Within r2SCAN+rVV10, one Sr atom on free-standing monolayer 1H-MoTe2 with one Mo vacancy (where it lands) is found to have a q_Bader(Sr) of 1.44 e and a shortest Sr-Te distance of 3.04 angstrom.